DFT results

When La4Al3InSe8 (Cm) is calculated with TM (remark: doubtful: it includes the strain energy of another functional's geometry), the energy of mixing ΔE$_{mix}$ (reference states: LaInSe$_{2}$ and LaAlSe$_{2}$, both in space group Pmc21) is 2.652 meV per atom.